DFT results

Q: What does DFT-PBE give for TiCu (No. 166)?
A: The density of states within about 0.2 eV of the Fermi level is 1.102 states/eV per atom.

Task: estimate the LAK result for MgSn2CdS4 (Cmmm).
Answer: density of states within about 0.2 eV of the Fermi level 0.106 states/eV per atom

Q: What does DFT (r2SCAN) give for ZrNbH4 (No. 166)?
A: The density of states within about 0.2 eV of the Fermi level is 0.336 states/eV per atom.

Task: estimate the DFT-PBE result for ZrZnP (No. 189) (ε_[0001] = -1.2%, uniaxial).
Answer: density of states within about 0.2 eV of the Fermi level 0.598 states/eV per atom, energy relative to the unstrained cell 0.838 meV/atom and uniaxial stress, positive in tension -1.390 GPa

Q: What does rev-vdW-DF2 give for 1T-PtSe2 (P-3m1)?
A: The density of states within about 0.2 eV of the Fermi level is 0.216 states/eV per atom.

Q: What does rVV10 give for SbNiS3 (No. 12) (at p = 3 GPa)?
A: The density of states within about 0.2 eV of the Fermi level is 0.459 states/eV per atom.

Task: estimate the DFT-PBEsol result for RhCu (No. 221) (at p = 12 GPa).
Answer: density of states within about 0.2 eV of the Fermi level 1.912 states/eV per atom and mean Fermi velocity 2.798 10⁵ m/s

Task: estimate the WC result for TaCuAl2 (No. 139) (+3.38% [100]/[001] shear strain).
Answer: density of states within about 0.2 eV of the Fermi level 1.136 states/eV per atom and mean Fermi velocity 2.671 10⁵ m/s